Computed values

When Mo vacancy next to an selenium vacancy in free-standing monolayer 2H-MoSe2 is calculated with r²SCAN+rVV10 with spin–orbit coupling (remark: such values missed their lab check), the transition level ε(-1/-2) measured from the VBM is 1.66 eV, the transition level ε(-1/-2) measured down from the CBM is -0.20 eV and the (-1/-2) charge transition level relative to the vacuum level is -3.82 eV.

We ran harmonic transition-state theory on RPBE//rev-vdW-DF2 on the reaction HF* → F* + H* on Si-terminated C49-TiSi2(021) (axes a < c < b) and found that its log10 k_fwd (s⁻¹) at 200 °C is 10.3, its log10 k_fwd (s⁻¹) at 300 °C is 10.5, its log10 k_fwd (s⁻¹) at 400 °C is 10.6, its log10 of the reverse rate constant in s⁻¹ at 300 °C, per site at unit coverages is 0.9 and its log10 of the reactive sticking coefficient at 300 °C is -3.0.

When (0001)-oriented wurtzite Al0.75Sc0.25N between shorted (111)-oriented copper electrodes (single-domain ordered-alloy slab with 8 cation planes, minority cations forming zigzag chains, fcc copper strained to fit the slab, atomically abrupt interfaces) is calculated with PBEsol on r²SCAN+rVV10 geometries (remark: the same calculation in r2SCAN+rVV10 missed its lab check; includes any change in the interface's bonding), the change in electron barrier height on polarisation reversal (pointing away from the electrode minus towards it) is -0.06 eV.

When the band of the rock of CH3 bonded to N (mixed with the rock of CH3 bonded to C; skeletal bend at N bonded to two C and Hf; the 3rd highest in wavenumber of 3 such; one mode per cell) at the reacting site after the step N-H* + Hf(NEtMe)4 → N-Hf(NEtMe)3* + HNEtMe on NH2/H-terminated AlN(10-10) (one NH2 on each surface Al, one H on each surface N) (0.9 nm² per periodic cell) is calculated with r²SCAN+rVV10 (remark: noisy force constants; the product may have lower forms), the fraction of the band's vibrational character from the assigned motion is 22 %.